First-principles data

mBJ run on ordered CdTe0.5Se0.5 (P-4m2) finished: electron effective mass = 0.16 mₑ
optB88-vdW+U run on Ta3VO10 (Pm) (remark: doubtful) finished: electron effective mass = 1.88 mₑ
r2SCAN run on SrCaTi2O6 (I-42m), -2.4% biaxial strain in the (001) plane (remark: doubtful) finished: electron effective mass = 0.91 mₑ
r2SCAN run on antifluorite Li2Te (Fm-3m), at p = 0.5 GPa finished: electron effective mass = 0.35 mₑ
PBE run on cubic CsO4Cl (F-43m), -0.5% uniaxial strain along [110] finished: electron effective mass = 0.57 mₑ
PBE+D3(BJ) run on GaTe, 2D sheet finished: electron effective mass = 0.28 mₑ
PBE run on TaSbO5 (I4mm) finished: electron effective mass = 0.84 mₑ
WC run on ordered KCl0.75Br0.25 (R-3m) finished: electron effective mass = 0.42 mₑ
WC run on Cu2InScO4 (P-3m1) finished: electron effective mass = 0.47 mₑ
r2SCAN run on Al5B2N7 (R3m) finished: electron effective mass = 0.39 mₑ
PBE run on BaPbSn2O6 (Pm) finished: electron effective mass = 0.21 mₑ
PBE+D3(BJ) run on ZnHgH3F (Amm2) finished: electron effective mass = 0.35 mₑ
rSCAN run on Pb3CdSe4 (C2/m), (100) in-plane biaxial strain of +3% finished: electron effective mass = 0.22 mₑ
PBE run on SrAl2HfO6 (R32) finished: electron effective mass = 0.78 mₑ
PBEsol run on Sc2InAl2N5 (I4/mmm) finished: electron effective mass = 0.27 mₑ
mBJ run on K2PbGeO4 (C2) finished: electron effective mass = 1.40 mₑ
PBE+D3(BJ) run on Pb3Hg3Se2Te4 (P3m1) (remark: doubtful: the gap is so narrow that the bands may be inverted) finished: electron effective mass = 0.06 mₑ
PW91 run on BaCaTi2O6 (P4/mmm) finished: electron effective mass = 0.55 mₑ
PBEsol run on ordered Zr0.5Hf0.5O2 (I-4m2), under biaxial strain of +3% in the (001) plane, other dimensions fixed finished: electron effective mass = 0.66 mₑ
PBE run on TiWO5 (Pmc21), (001) in-plane biaxial strain of +2% finished: electron effective mass = 1.35 mₑ
PBE run on Hf3SiO8 (Fmm2), on the lattice of Hf3TiO8 (remark: doubtful) finished: electron effective mass = 1.39 mₑ
PBE run on Sc4YAlN6 (C2) (remark: doubtful) finished: electron effective mass = 0.26 mₑ
PBEsol run on Na3B2Ta2NbO12 (Amm2) finished: electron effective mass = 0.64 mₑ
PBEsol run on HfZrGe2O8 (C222) finished: electron effective mass = 0.55 mₑ